Computed values

[r²SCAN+U+rVV10] RbTlNiBr4 (P21/m): mh* (11° from a) = 1.3 mₑ, hole effective mass at 11° from the normal to the ab plane = 4.1 mₑ, effective hole mass parallel to b = 4.8 mₑ
[r2SCAN meta-GGA] orthorhombic CePdZn (No. 62): bulk modulus B = 73.7 GPa
[r2SCAN meta-GGA] trigonal AgBa6Pd2 (No. 162): reflectance dip wavelength = 420 nm, R_min at the reflectivity dip = 29 %
[r²SCAN+rVV10] triclinic C8H16N6O6S2 (No. 2): occupation n_2p per C atom = 2.6, C 2p-band center vs. VBM (occupied states) = -4.43 eV, occupation n_1s per H atom = 0.5, H 1s-band center vs. VBM (occupied states) = -6.69 eV, occupation n_2p per O atom = 4.9, O 2p-band center vs. VBM (occupied states) = -2.58 eV
[r²SCAN+rVV10 shifted to the HSE06 gap] tolbachite (Cl2Cu) (No. 12): refractive index at 30° from [001] at a wavelength of 589 nm = 1.77, principal refractive index at 589 nm (59° from a) = 2.16, refractive index at 589 nm for light polarized along b = 2.59
[r2SCAN meta-GGA] orthorhombic AlBa3 (No. 62): main component Vzz of the EFG tensor at Al = 0.99 ×10²¹ V/m², EFG asymmetry parameter η at the Al site = 0.74, magnitude of the Al quadrupole coupling constant = 3.52 MHz, highest Al NQR frequency = 0.973 MHz
[r²SCAN+rVV10 shifted to the HSE06 gap] tetragonal CoK5O2S (No. 123): computed optical absorption onset relative to Eg = 0.00 eV, optical absorption edge at 10 μm⁻¹ (direct transitions only) = 2.79 eV, optical absorption coefficient for vertical transitions at a wavelength of 589 nm = 0.00 per μm, photovoltaic efficiency limit of a 0.5 μm film from direct optical transitions = 13.4 %
[r2SCAN meta-GGA] Pt3AuB (C2/m): average QTAIM atomic volume of Pt = 16.5 Å³, average QTAIM atomic volume of Au = 17.6 Å³, average QTAIM atomic volume of B = 5.7 Å³
[r2SCAN meta-GGA] PdIn4 (I4/mmm): occupation n_4d per Pd atom = 9.3, centroid of the occupied Pd 4d PDOS (EF = 0) = -3.48 eV, occupation n_5s per In atom = 1.1, centroid of the occupied In 5s PDOS (EF = 0) = -5.32 eV, occupation n_5p per In atom = 1.9, centroid of the occupied In 5p PDOS (EF = 0) = -2.97 eV
[r²SCAN+U] orthorhombic O4SnV (No. 65): occupation n_5s per Sn atom = 0.6, Sn 5s-band center vs. VBM (occupied states) = -7.53 eV, occupation n_5p per Sn atom = 0.8, Sn 5p-band center vs. VBM (occupied states) = -5.07 eV, occupation n_3d per V atom = 2.9, V 3d-band center vs. VBM (occupied states) = -3.16 eV
[r2SCAN meta-GGA] monoclinic Co3Ir7 (No. 12): second-order elastic constant C46 = -0.1 GPa
[r²SCAN shifted to the HSE06 gap] trigonal MnO6PaTl (No. 149): refractive index n (λ → ∞) = 2.38, electronic contribution to the dielectric constant = 5.64, refractive index n (λ = 589 nm) = 2.50, double refraction at long wavelengths = 0.040, refractive-index anisotropy at 589 nm = 0.040, Abbe number = 15
[r²SCAN+rVV10] orthorhombic C9H20N4 (No. 36): me*[100] = 1.8 mₑ, me*[001] = 3.7 mₑ, b-axis electron effective mass = 8.1 mₑ
[r²SCAN+SOC] orthorhombic AuNaS (No. 68): spin-orbit-induced spin splitting in the valence band = 0.00 meV, valence-band linear Rashba/Dresselhaus spin-splitting coefficient = 0.00 eV Å, spin-orbit-induced spin splitting in the conduction band = 0.00 meV, CB spin-splitting coefficient α = 0.00 eV Å
[r²SCAN+U] orthorhombic Br5Cs2KPu (No. 36): Pu-projected spin moment magnitude from a calculation with spin-orbit coupling = 5.42 Bohr magnetons, net spin magnetic moment including spin–orbit interaction = 5.86 μB per formula unit
[r2SCAN meta-GGA] rhombohedral AuPd2Rh (No. 166): Rh-projected spin moment magnitude from a calculation with spin-orbit coupling = 1.26 Bohr magnetons, Pd-projected spin moment magnitude from a calculation with spin-orbit coupling = 0.37 Bohr magnetons, net spin magnetic moment including spin–orbit interaction = 1.95 μB per formula unit
[r2SCAN meta-GGA] Ni10GeB3 (Fm-3m): heat of formation = -0.24 eV/atom
[r²SCAN shifted to the HSE06 gap] rhombohedral Ca2LiNpO6 (No. 146): optical absorption edge at 1 μm⁻¹ (direct transitions only) = 3.19 eV, computed optical absorption onset relative to Eg = 0.06 eV, optical absorption edge at 10 μm⁻¹ (direct transitions only) = 4.29 eV, optical absorption coefficient for vertical transitions at a wavelength of 589 nm = 0.00 per μm, photovoltaic efficiency limit of a 0.5 μm film from direct optical transitions = 1.9 %
[r2SCAN meta-GGA] Sr2AgGa4Sn3 (P-4m2): ε2^inter(0.5 eV) = 74, ε2^inter(0.75 eV) = 30, ε2^inter(1 eV) = 26, ε2^inter(1.25 eV) = 26, ε2^inter(1.5 eV) = 35, ε2^inter(2 eV) = 22
[r2SCAN meta-GGA] tetragonal CoGa5Li (No. 123): computed band-gap energy = 0.00 eV
[r²SCAN+rVV10] Tl5Sn3Br12 (P-62m): D(EF) with spin-orbit interaction = 0.39 per eV per atom
[r2SCAN meta-GGA] rhombohedral Fe8HfSc3 (No. 160) (remark: metallic, and in good metals electrons carry most of the heat): K/μ = 1.76, speed of sound (longitudinal) = 5.77 km/s, S-wave velocity VS = 3.28 km/s, average sound velocity = 3.65 km/s, characteristic Debye temperature Θ = 445 K, lower limit of lattice thermal conductivity = 1.2 W/m-K
[r2SCAN meta-GGA] orthorhombic CoHfLa2 (No. 62): real part of the relative permittivity at 633 nm = -6.4, optical dielectric constant (imaginary part, 633 nm) = 24
[r²SCAN+U] Co2Ge3O8 (C2/m): computed band-gap energy = 2.80 eV
[r²SCAN+rVV10] monoclinic NpRb2Se4Sn (No. 10): b-axis electron effective mass = 3.6 mₑ, electron effective mass me* at 2° from a = 5.5 mₑ
[r²SCAN+rVV10 shifted to the HSE06 gap] triclinic C15H10BBrF2N2 (No. 2): refractive index n (λ → ∞) = 2.01, electronic contribution to the dielectric constant = 4.04, refractive index n (λ = 589 nm) = 2.49, double refraction at long wavelengths = 0.651, refractive-index anisotropy at 589 nm = 1.595, optical absorption edge at 1 μm⁻¹ (direct transitions only) = 2.27 eV
[r2SCAN meta-GGA] monoclinic Ge8Ni7 (No. 10): density of states at the Fermi energy = 0.33 per eV per atom
[r²SCAN+U] cubic Cl6Cs2KU (No. 225): heat of formation = -2.29 eV/atom
[r2SCAN meta-GGA] monoclinic FeO6SbZn2 (No. 11), Mössbauer signal from 121Sb nuclei: Sb IS vs. InSb = 7.65 mm/s, quadrupole coupling eQV_zz at the Sb site = -7.65 mm/s, main component Vzz of the EFG tensor at Sb = 17.4 ×10²¹ V/m², EFG asymmetry parameter η at the Sb site = 0.12
[r²SCAN+rVV10] rhombohedral PaSc3Te8Tl4 (No. 166): occupation n_5f per Pa atom = 1.9, centroid of the occupied Pa 5f PDOS (EF = 0) = -0.91 eV, occupation n_5s per Te atom = 1.7, centroid of the occupied Te 5s PDOS (EF = 0) = -11.84 eV, occupation n_5p per Te atom = 4.5, centroid of the occupied Te 5p PDOS (EF = 0) = -3.35 eV
[HSE06 hybrid DFT] tetragonal FLa2NTe (No. 119): computed band-gap energy = 2.63 eV
[r2SCAN meta-GGA] tetragonal Ag2Ba2F2SeTe (No. 99): second-order elastic constant C11 = 93.0 GPa, second-order elastic constant C12 = 26.2 GPa, second-order elastic constant C13 = 39.3 GPa, second-order elastic constant C33 = 55.1 GPa, second-order elastic constant C44 = 25.3 GPa, second-order elastic constant C66 = 18.2 GPa